Computed values

AlGa2NAs2 in Imm2, no. 44, (010) slab, t_film = 7.7 Å by DFT-PBE → surface energy γ 0.47 J m-2